{"compound": "S2SeZn3 (100)", "space_group": "Imm2", "system": "9.6 Å film", "method": "HSE06@PBE", "electron affinity [eV]": 3.30}
{"compound": "BaGeO3", "space_group": "P212121", "system": "(001) surface, 19.3 Å film", "method": "r²SCAN", "electron affinity [eV]": 1.40}
{"compound": "gallium(III) oxide", "system": "slab model of the (100) surface, about 12 Å thick, with In for the outermost Ga", "method": "SCAN", "electron affinity [eV]": 4.60}
{"compound": "rhombohedral tungsten disulphide", "system": "2D sheet, 1 layer", "method": "DFT-LDA", "electron affinity [eV]": 3.95}
{"compound": "Cd2HgSTe2 (010)", "space_group": "Imm2", "system": "4.5 Å film", "method": "r²SCAN+rVV10", "electron affinity [eV]": 4.17}
{"compound": "ordered Sn0.25Si0.75 (100)", "space_group": "Pmma", "system": "6.0 Å film, hydrogen-capped", "method": "GGA-PBE", "electron affinity [eV]": 3.73}
{"compound": "tetragonal BaO2", "space_group": "I4/mmm", "system": "(001) surface, 10.4 Å film", "method": "MS2", "electron affinity [eV]": 1.77}
{"compound": "cubic zirconium oxysulfide (001)", "system": "11.4 Å film", "method": "RPBE", "electron affinity [eV]": 2.78}